Computed values

According to PBEsol, PbSiGe2 [P3m1] (+1% biaxial strain in the (0001) plane) (remark: doubtful) has a strain-induced change in total energy of 1.733 meV per atom.
At the MACE-MPA-0 (machine-learned potential) level, In2GeSiO7 [Cm] (-3% biaxial strain in the (001) plane, other dimensions held) shows a strain-induced change in total energy of 20.39 meV per atom and a direction-averaged in-plane stress σip (positive for tension) of -8.616 GPa.
At the rigid-ion Morse (force field) level, ordered Ge₀.₂₅Si₀.₇₅O₂ [C2] (-2.4% biaxial strain in the (100) plane, other dimensions held) shows a strain-induced change in total energy of 1.585 meV per atom and a direction-averaged in-plane stress σip (positive for tension) of -0.796 GPa.
At the PBEsol level, PbZnSnSe₄ [I4̄] (+2% uniaxial strain along [001], other dimensions held) shows a strain-induced change in total energy of 1.001 meV per atom and a uniaxial stress σ (positive in tension) of 0.604 GPa.
At the PET-MAD-S 1.6 (machine-learned potential) level, ordered MgSe₀.₇₅Te₀.₂₅ [Cm] (-3% biaxial strain in the (001) plane) shows a strain-induced change in total energy of 10.27 meV per atom and a direction-averaged in-plane stress σip (positive for tension) of -2.019 GPa.
According to MACE-MPA-0 (machine-learned potential), YSc3AlInN6 [Pmm2] (+1.6% uniaxial strain along [100]) has a strain-induced change in total energy of 3.134 meV per atom and a uniaxial stress σ (positive in tension) of 5.258 GPa.
At the PET-OMat-S+D3(BJ) (machine-learned potential) level, ordered HfS₀.₄Se₁.₆ [P3̄m1] (+1.5% biaxial strain in the (0001) plane) shows a strain-induced change in total energy of 4.755 meV per atom and a direction-averaged in-plane stress σip (positive for tension) of 2.067 GPa.
At the PBE level, beta-NiZn [Pm-3m] (-3.6% uniaxial strain along [001], other dimensions held) (remark: doubtful) shows a strain-induced change in total energy of 9.955 meV per atom and a uniaxial stress σ (positive in tension) of -5.730 GPa.